formula & symmetry & case & method & remark & atomic f spin population ρ$_f$ (PAW sphere) [electrons] \\
\hline
polar orthorhombic HfO$_2$ & No. 29 & Zr$_\text{Hf}$–O$_\text{i}$ complex, charge -1, spin 1/2, about C1 symmetry, nucleus: Zr with 8 O at 2.05 to 2.32 Å, part of the defect, 4.3 Å from the atom with the most spin & HSE06 hybrid DFT & this charge is never the stable one; the electron may be partly the host's own & 0.001 \\
HfZrO4 & Pc & F on O's site next to La on Hf's site, polar orthorhombic phase, Hf and Zr in alternate (001) planes, charge +1, spin 1/2, on the O site with 1 Hf and 2 Zr at a mean 2.11 Å, about C1 symmetry, nucleus: Zr with 7 O at 2.02 to 2.29 Å, 4.02 Å from the atom with the most spin & HSE06 hybrid DFT & a lower, rearranged state exists & 0.001 \\